Calculated properties

| Formula | Space group | System | Theory | Remark | Result |
|---|---|---|---|---|---|
| Ca3Pt2Au | Cmmm | (100) surface, 4.9 Å film | AM05 | doubtful: it includes the strain energy of another functional's geometry | E$_{surf}$ 0.82 J/m² |
| Cu$_{7}$IrAl$_{8}$O$_{16}$ | C2/m | pair arrangement: intermediate | Hartree-Fock | - | net μ$_{spin}$ per cell 4 Bohr magnetons |
| PdNiGe | P4/nmm | Ga substituting for Ni (GaNi), 12.5% Ga-doped | LDA | - | density of electronic states g(E) within roughly 0.4 eV on either side of the Fermi level 0.426 states/eV per atom |
| TaNiB(001) surface | Cmcm | slab thickness = 7.6 Å | WC | doubtful | density of electronic states g(E) within roughly 0.2 eV on either side of the Fermi level 0.644 states/eV per atom |
| NaGaAs | C2/m | (001) surface, 7.1 Å film | vdW-DF-C09 | doubtful: it includes the strain energy of another functional's geometry | E$_{surf}$ 0.33 J/m² |
| Sc$_{4}$NiPt$_{3}$Cu$_{4}$Sn$_{4}$ | P$\bar{4}$3m | - | r²SCAN | - | crystal density 9.672 g/cm³; mean distance to the closest neighbouring atom 2.754 Å; cell parameter a 6.436 Å; average distance from Pt to its 8 nearest neighbors 2.805 Å; average distance from Ni to its 8 nearest neighbors 2.734 Å |
| BiSb$_{2}$GaTe$_{6}$ | Cm | two-dimensional (2D) nanosheet, 2 monolayers | r2SCAN+D3(BJ) | - | theoretical minimum direct energy gap 0.553 eV |
| TaW$_{3}$S$_{2}$Se$_{6}$ | P$\bar{6}$m2 | neutral Se-on-S antisite (SeS), 48-atom cell, μ$_{i}$ = μ$_{i}$(pure element) | r²SCAN | doubtful: it includes the strain energy of another functional's geometry | energy of formation 0.40 eV |
| Ni$_{5}$GeAs | P4/mmm | neutral As self-interstitial (As$_\text{i}$), 28-atom cell, μ$_{i}$ = μ$_{i}$(pure element) | AM05 | doubtful: it includes the strain energy of another functional's geometry | energy of formation 2.06 eV |
| LaY2Sc2 | P4/mbm | (101) surface, 11.5 Å film | HSE06 | - | theoretical band gap E$_{g}$ 0.00 eV |
| Ag$_{2}$GeSSe$_{2}$(010) surface | Cmc2$_{1}$ | slab thickness = 10.7 Å | r2SCAN+rVV10 | - | theoretical band gap E$_{g}$ 1.04 eV |
| Cs$_{2}$NaTiF$_{6}$(110) surface | Fm$\bar{3}$m | slab thickness = 12.3 Å | HISS | doubtful: this k-mesh is coarse for a metal | VBM depth below vacuum 5.38 eV |